Simulation summary

Formula  Space group  Case  Theory  Theoretical band gap [eV]  experimental value
V2OF5  P1  -  GW (G0W0@r²SCAN)  1.73  -
Cs2LiNiCl6  P-3m1  -  HSE06 hybrid DFT  0.48  -
InGaIrO6  P-31c  -  r2SCAN meta-GGA  0.51  -
FeO3  C2/m  -  r²SCAN+U+rVV10  1.75  -
Cu2Al2Te3Se  C2  -  GW (G0W0@r²SCAN)  2.21  -
BaBiPtO6  P312  -  HSE06 hybrid DFT  0.68  -
Ba3Sr2Ti5O15  C2/m  on the r2SCAN structure  G0W0@PBE  3.30  Ba0.6Sr0.4TiO3 (alloy, Pm-3m): optical gap = 3.1 eV (ceramic, UV-vis absorption)
CaYCuSe2S  Cmcm  -  GW (G0W0@r²SCAN)  2.26  -
RbLi4Cu3Cl12  Im-3  -  HSE06 hybrid DFT  0.39  -
FeGa3  P4_2/mnm  on the r2SCAN structure  G0W0@r²SCAN, plus r²SCAN's shift by spin-orbit coupling  0.65  -
FrCuMnF6  P-1  -  HSE06 hybrid DFT  3.50  -
Ti2O2F3  Cc  -  r²SCAN+U  0.66  -